diamond cubic elemental silicon, B_i defect, total magnetization (μB): 1 for q = 0, 0 for q = -1
functional: hybrid DFT (HSE06)
remark: one charge is never the lowest (negative U); such barriers missed their lab check, and real ones can be far lower
Marcus electron-capture barrier, q = 0: 0.01 eV
Marcus barrier for valence-band hole capture by the -1 charge state: 0.30 eV

gaseous S3, name: trisulfur
functional: ωB97M-V//ωB97X-D3(BJ)
energy change of the cation on relaxation from the neutral geometry (with rearrangement): -0.69 eV
energy change of the anion on relaxation from the neutral geometry: -0.16 eV

2H-molybdenum(IV) sulfide, Cl_S defect, 2H polytype, at the measured lattice, charge +1, atom: Mo with 5 S at 2.39 to 2.40 Å and 1 Cl at 2.47 Å, 2.5 Å from the defect
functional: HSE06 ΔSCF on r2SCAN geometries
remark: such values missed their lab check, which had only other elements
Mo 3d BE shift vs. pristine crystal: 0.62 eV

α-cristobalite SiO2 (101) with a trimethylsiloxy grafting density of 2.4 nm⁻² and a surface OH density of 2.4 nm⁻², O atom (in CO2; bonded to C) of reacted CO2 (turned into C2H3O2 (with CH3 from the slab, on Si)), coverage 0.61 × 10¹⁴ cm⁻²
functional: r2SCAN on r2SCAN+rVV10 geometries
remark: one of several forms of this termination; other products may be lower
Q_Bader of O (ground state): -1.21 e
Bader atomic charge q(O) in the core-hole final state, hole charge counted: -0.68 e
Bader electron gain ΔN of the adsorbate in response to core ionization (overestimates the transferred charge): 0.42